{"compound": "hexagonal V4AuC3", "space_group": "P6_3/mmc, no. 194", "method": "PET-OMat-S (machine-learned potential)", "Voigt–Reuss–Hill shear modulus [GPa]": 109.2, "isotropic Young's modulus in the Voigt–Reuss–Hill (VRH) scheme [GPa]": 280.0, "C11 [GPa]": 389.2, "C12 [GPa]": 126.5, "C13 [GPa]": 138.3, "C33 [GPa]": 346.2}
{"compound": "orthorhombic Cs3RbF8", "space_group": "Immm, no. 71", "method": "PET-MAD-S 1.6 (machine-learned potential)", "Voigt–Reuss–Hill shear modulus [GPa]": 10.25, "isotropic Young's modulus in the Voigt–Reuss–Hill (VRH) scheme [GPa]": 25.79, "ΔH_mix relative to CsF2 (I4/mmm) and RbF2 (I4/mmm) [meV atom⁻¹]": 3.626, "polycrystalline Poisson's ratio ν (Hill average)": 0.258, "longitudinal acoustic velocity (polycrystalline average) [km s⁻¹]": 2.764, "transverse acoustic velocity vT in polycrystalline form [km s⁻¹]": 1.578}
{"compound": "trigonal Ti3W3Al2C4", "space_group": "P3m1, no. 156", "method": "PET-OMat-S (machine-learned potential)", "Voigt–Reuss–Hill shear modulus [GPa]": 112.6, "isotropic Young's modulus in the Voigt–Reuss–Hill (VRH) scheme [GPa]": 281.1, "C11 [GPa]": 315.7, "C12 [GPa]": 87.38, "C13 [GPa]": 139.9, "C33 [GPa]": 318.9}
{"compound": "cubic Ba2IrO6", "space_group": "Fm-3m, no. 225", "method": "SevenNet-l3i5 (machine-learned potential)", "Voigt–Reuss–Hill shear modulus [GPa]": 16.27, "isotropic Young's modulus in the Voigt–Reuss–Hill (VRH) scheme [GPa]": 43.88, "C11 [GPa]": 63.49, "C12 [GPa]": 40.60, "C44 [GPa]": 20.60, "polycrystalline Poisson's ratio ν (Hill average)": 0.348}
{"compound": "triclinic YSeS", "space_group": "P1, no. 1", "method": "DFT-PBEsol", "Voigt–Reuss–Hill shear modulus [GPa]": 26.07, "isotropic Young's modulus in the Voigt–Reuss–Hill (VRH) scheme [GPa]": 69.50, "ΔH_mix relative to YS2 (C2/m) and YSe2 (C2/m) [meV atom⁻¹]": 22.78, "polycrystalline Poisson's ratio ν (Hill average)": 0.333, "longitudinal acoustic velocity (polycrystalline average) [km s⁻¹]": 4.738, "transverse acoustic velocity vT in polycrystalline form [km s⁻¹]": 2.372}
{"compound": "HfSn2GeO8", "space_group": "Cmmm", "method": "MACE-MPA-0 (machine-learned potential)", "Voigt–Reuss–Hill shear modulus [GPa]": 94.18, "isotropic Young's modulus in the Voigt–Reuss–Hill (VRH) scheme [GPa]": 240.6, "polycrystalline Poisson's ratio ν (Hill average)": 0.278, "longitudinal acoustic velocity (polycrystalline average) [km s⁻¹]": 6.524, "transverse acoustic velocity vT in polycrystalline form [km s⁻¹]": 3.620, "ΘD (elastic) [K]": 526.2}
{"compound": "monoclinic BaSeS", "space_group": "Cc, no. 9", "method": "optB88-vdW", "Voigt–Reuss–Hill shear modulus [GPa]": 12.68, "isotropic Young's modulus in the Voigt–Reuss–Hill (VRH) scheme [GPa]": 33.96, "highest Γ-point phonon frequency of the simulation cell [1/cm]": 314.9, "ΔH_mix relative to BaS2 (C2/c) and BaSe2 (C2/c) [meV atom⁻¹]": 19.02, "polycrystalline Poisson's ratio ν (Hill average)": 0.339, "longitudinal acoustic velocity (polycrystalline average) [km s⁻¹]": 3.499}
{"compound": "cubic Cs2PoAt6", "space_group": "Fm-3m, no. 225", "method": "PET-MAD-S 1.6 (machine-learned potential)", "Voigt–Reuss–Hill shear modulus [GPa]": 4.90, "isotropic Young's modulus in the Voigt–Reuss–Hill (VRH) scheme [GPa]": 12.22, "C11 [GPa]": 12.62, "C12 [GPa]": 5.81, "C44 [GPa]": 6.24, "polycrystalline Poisson's ratio ν (Hill average)": 0.248}